{"compound": "LiRaSeF", "space_group": "No. 166", "method": "r²SCAN+rVV10", "net magnetic moment μ [μ_B/atom]": 0.0}
{"compound": "uranyl dibromide (UO₂Br₂)", "space_group": "No. 62", "method": "r²SCAN+rVV10", "V/N [Å^3/atom]": 23}
{"compound": "Li2PrPb6", "space_group": "I4/mmm", "method": "DFT-r2SCAN", "V/N [Å^3/atom]": 28}
{"compound": "α-stannous selenide", "method": "r²SCAN+rVV10", "ρ_calc [g/cc]": 6.04, "energy above the convex hull of competing phases [meV/atom]": -92, "cohesive energy [eV per atom]": 3.56, "expt.": "density = 6.18 g/cm³ (orthorhombic), cohesive energy = 619 kJ/mol (heats of formation)"}